rhombohedral PtNi2K2O6 in R3 | r²SCAN | computed band gap Eg: 0.93 eV
Sr2Pb2CuFeO6 in Pnc2 | r2SCAN+U | computed band gap Eg: 1.58 eV